DFT results

[r²SCAN+rVV10] amorphous aluminum tantalum titanium oxide (Ta/(Al+Ta+Ti) = 0.36, Ti/(Al+Ta+Ti) = 0.25) (remark: a learned potential made the glass): mass per unit volume = 5.435 g/cm^3, E-modulus = 112 GPa, average coordination number of the cations = 5.14, bond length averaged over all bonds = 1.900 angstrom, energy of formation ΔE_f = -3.14 eV per atom
[r2SCAN] amorphous indium tin zirconium oxide (Sn/(In+Sn+Zr) = 0.4, Zr/(In+Sn+Zr) = 0.17) (remark: a learned potential made the glass): static relative permittivity = 17.2
[r2SCAN] amorphous Se-Ga-Sb (24 at.% Ga and 18 at.% Sb, balance Se) (remark: a learned potential made the glass): static relative permittivity = 17.2
[r2SCAN] amorphous lanthanum hafnium oxide (La₀.₉₅Hf₀.₀₅O₁.₅₂₅) (remark: a learned potential made the glass): static relative permittivity = 29.3
[r²SCAN with HSE06's shift] amorphous hafnium tantalum oxide (Ta/(Hf+Ta) = 0.35) (remark: a learned potential made the glass): computed band gap energy by the Tauc method = 4.80 eV, n at 633 nm = 2.119
[r2SCAN] amorphous zirconium lanthanum titanium silicon oxide (La/(Zr+La+Ti+Si) = 0.26, Ti/(Zr+La+Ti+Si) = 0.12, Si/(Zr+La+Ti+Si) = 0.11) (remark: a learned potential made the glass): static relative permittivity = 20.5
[r²SCAN with HSE06's shift] amorphous Se-Sb (42 at.% Sb, balance Se) (remark: a learned potential made the glass): n at 1550 nm = 3.423
[r²SCAN+rVV10] amorphous zirconium lanthanum oxide (La/(Zr+La) = 0.32) (remark: a learned potential made the glass): mass per unit volume = 5.753 g/cm^3, E-modulus = 113 GPa, average coordination number of the cations = 6.65, bond length averaged over all bonds = 2.258 angstrom, energy of formation ΔE_f = -3.71 eV per atom
[r2SCAN] amorphous C-Si-B-O (38 at.% Si, 13 at.% B and 6 at.% O, balance C, 2.226 g/cc) (remark: a learned potential made the glass): static relative permittivity = 9.21
[r2SCAN] amorphous ITZO (Zn:Sn:In = 38:34:28) (remark: a learned potential made the glass): static relative permittivity = 14.8
[r²SCAN+rVV10] amorphous aluminum zirconium hafnium oxide (Zr/(Al+Zr+Hf) = 0.19, Hf/(Al+Zr+Hf) = 0.17) (remark: a learned potential made the glass): mass per unit volume = 5.067 g/cm^3, E-modulus = 163 GPa, average coordination number of the cations = 5.35, bond length averaged over all bonds = 1.948 angstrom, energy of formation ΔE_f = -3.41 eV per atom
[r²SCAN+rVV10] amorphous Ta81Ba19 oxide (remark: a learned potential made the glass): mass per unit volume = 7.271 g/cm^3, E-modulus = 74.0 GPa, average coordination number of the cations = 6.20, bond length averaged over all bonds = 2.185 angstrom, energy of formation ΔE_f = -3.13 eV per atom
[r²SCAN with HSE06's shift] amorphous Ge33Sb15As14Se38 (remark: a learned potential made the glass): n at 1550 nm = 3.876
[r²SCAN with HSE06's shift] amorphous Te-Se-Si (27 at.% Se and 5 at.% Si, balance Te) (remark: a learned potential made the glass): n at 1550 nm = 4.418
[r2SCAN] amorphous SiYCaON (27 at.% Si, 7.5 at.% Y, 7.1 at.% Ca, 31 at.% O and 27.5 at.% N) (remark: a learned potential made the glass): static relative permittivity = 11.1
[r²SCAN+rVV10] amorphous Si₀.₉₁₃N₀.₀₈₇:H (8 at.% H, 2.337 g/cc) (remark: a learned potential made the glass): E-modulus = 117 GPa, average atomic coordination = 3.92, bond length averaged over all bonds = 2.278 angstrom, energy of formation ΔE_f = 0.117 eV per atom, P = 0.38 GPa